formula & symmetry & theory & result & observed \\
\hline
(C2H4O)2(Cl2) & P-1 & r2SCAN+D4 & magnetic moment 0.0 μB/atom & - \\
triclinic K₂S₂O₈ & P1̄ & r2SCAN & theoretical density 2.47 g/cm³; energy above the convex hull of competing phases 77 meV per atom; cohesive energy of the solid 4.11 eV/atom & density = 2.477 g/cm³ (triclinic) \\